LAK on r2SCAN geometries gives an In atom (neighbours O at 2.07, 2.10, 2.12 and 2.17 Å; nearest metal Ga at 2.99 Å; 2.06 Å from the defect) with the most spin in its sphere at an O vacancy (charge +1; the missing O was bonded to 3 In and 1 Ga; nearest metals In at 2.1 Å, In at 2.2 Å, In at 2.5 Å, Ga at 3.2 Å and Ga at 3.2 Å) in amorphous In-Ga-O with In:Ga = 1:1 (remark: a learned potential made the glass; this form is never the stable one in HSE06) a spin-up minus spin-down s-electron count in the atomic PAW sphere of 0.072 electrons, a np↑ − np↓ within the atomic PAW sphere of 0.065 electrons and a spin-up minus spin-down d occupation in the atom's PAW sphere of 0.006 electrons.

PBEsol predicts that Cu65C35 (amorphous) (structure obtained by quenching the liquid) (remark: some light atoms bonded to each other; not fully relaxed; a learned potential made the glass) has a DOS at EF of 0.21 states/(eV atom).

ωB97M-V//PBE0-D3(BJ) predicts that the gas-phase reaction Si(NMe2)3(NSi2H6) → Si(NMe2)3 + NSi2H6 (NSi2H6: disilylamido) (remark: not checked against measurements) has an enthalpy of bond dissociation at 298 K of 512.6 kJ/mol, a reaction free energy at 298 K and 1 bar of 444 kJ/mol, a reaction free energy at 500 K and 1 bar of 399 kJ/mol and a reaction free energy at 700 K and 1 bar of 355 kJ/mol.

r2SCAN on r2SCAN+rVV10 geometries gives a C atom (bonded to 3 H and N; one of 6 alike) of intact adsorbed SiH(NMe2)3 on bare RuAl(110) surface (coverage = 1.00/nm2) (remark: at best metastable, as a reacted form is lower; the hole is probably overscreened in this small cell) a QTAIM charge of C in the presence of the core hole, including the hole's charge of -0.82 e and a Bader electrons gained by the adsorbate upon core-hole creation (overestimates the charge transfer) of 0.44.

B2GP-PLYP-D3(BJ)//ωB97X-D3(BJ) predicts that the gas-phase dissociative electron attachment e⁻ + MgCl(NHMe) → Mg(NHMe)⁻ + Cl (remark: not checked against measurements) has a thermochemical reaction threshold ΔE(0 K) of 3.79 eV.

ωB97M-V//ωB97X-D3(BJ) predicts that the gas-phase dissociation GaMe(vinyl)⁻ → Ga(vinyl) + CH3⁻ (remark: not checked against measurements) has a ΔE_diss(0 K) of 2.45 eV.

r2SCAN ΔSCF on HSE06 geometries gives an In atom (bonded to 5 O at 2.14 to 2.22 Å; 0.6 Å into the amorphous Al2O3 from the interface) in a stack of amorphous Al2O3 on amorphous InGaZnO4 (remark: atoms' shifts narrowly missed their lab check; one small model of the interface; the band offset between the layers probably has the wrong sign) an In 3d chemical shift from the average binding energy in the bulk-like region of the amorphous InGaZnO4 of 0.14 eV.

r2SCAN+rVV10 on rescaled rev-vdW-DF2 geometries gives Sn substituting for one Ni atom at a depth of 0.2 Å in Al/Ni-terminated NiAl(110) (tin relaxes away from the ideal site) (remark: the same calculation in rev-vdW-DF2 missed its lab check on pure metals) a substitution energy (Sn taken from solid α-Sn, Ni returned to ferromagnetic solid Ni) of 0.30 eV and a segregation energy relative to the equivalent site 4.2 Å below the surface (negative if this site is favored) of -3.54 eV.